Calculated properties

Q: What does r²SCAN give for an O atom (bonded to 2 In and 2 Ga; 2.81 Å from the defect) at an O vacancy (charge 0; the missing O was bonded to 3 In and 1 Ga; nearest metals In at 1.7 Å, Ga at 1.8 Å, In at 2.4 Å, In at 2.6 Å and Zn at 3.3 Å) in InGaZnO₄ (amorphous, low density, 5.53 g/cm³) (remark: such values missed their lab check; a learned potential made the glass)?
A: The C_Q(¹⁷O) is 3.21 MHz and the quadrupolar asymmetry parameter η_Q is 0.81.